First-principles data

An Au_Ni center (next to 2 Cr, 2 Fe and 8 Ni) in CrFeNi6 (P4/mmm, no. 123) (1 out of 24) was studied in PET-OMat-S (machine-learned potential), where its substitution energy equals 0.66 eV.

Within PBEsol, an O_N center (next to 1 Al and 3 Ga) in GaAlN2 (R3m, no. 160) (1 out of 16) is found to have a substitution energy of -0.77 eV.

A Si_As center (9-fold site) in SrRh6As4 (P-6m2, no. 187) (1 out of 12) was studied in r2SCAN, where its substitution energy equals -1.21 eV.

A Ba_Cs center in Cs2KMoF6 (Fm-3m, no. 225) (1 out of 6) was studied in HSE06 (remark: doubtful: the cell's symmetry or starting geometry may have kept it from a lower structure), where its substitution energy equals 1.20 eV.